formula & symmetry & functional & result \\
\hline
Sc3OsC4 & Immm & PBEsol & computed band gap E_g 0.00 eV \\
HfTeO5 & C2/c & r²SCAN, averaged at 300 K, over all directions & ⟨m_h*⟩ 2.08 m_0 \\
HoPdGa4 & Cmcm & BEEF-vdW & mean atomic volume 18.8 Å3/atom \\
GaAl2P3 & Cc & B3LYP & net magnetization 0.00 μ_B/atom \\
Sr2ZnO3 & C2/c & HSE06 & computed direct band gap 4.16 eV; computed E_g (with SOC) 4.16 eV \\
NaPbBi2 & Cmm2 & r2SCAN & mass density 8.75 g cm⁻³; energy relative to competing phases 35 meV atom⁻¹; cohesive energy E_c 2.29 eV atom⁻¹; N(E_F) 0.38 per eV per atom \\
Zr3Ge & P42/n & LDA & enthalpy of formation -0.60 eV atom⁻¹ \\
zirconium tin carbide MAX phase & - & r2SCAN & mean atomic volume 18.1 Å3/atom \\